Formula	Case	Functional	Mayer bond order of the extra hydrogen–boron bond connecting the two reactant fragments	net charge of the first reactant fragment from Hirshfeld population analysis [e]
association complex formed by WH2(O)Cl2 and BH3 in the gas phase before they exchange ligands to yield WH3(O)Cl and BH2Cl	singlet spin state	ωB97X-D3(BJ)	0.54	0.02